PBEsol+DMFT predicts that Ga-site Cr in hexagonal GaNTi₂ (P6₃/mmc) (on 1 of 8 sublattice sites) has a largest long-lived d-shell local moment in the paramagnetic state of 3.817 Bohr magnetons and a maximum instantaneous local moment of a d shell of 4.012 Bohr magnetons.
PBEsol+DMFT gives PdNi2 (P-3m1) a largest long-lived d-shell local moment in the paramagnetic state of 0.531 Bohr magnetons, a maximum instantaneous local moment of a d shell of 1.058 Bohr magnetons and a quasiparticle mass enhancement of 2.764.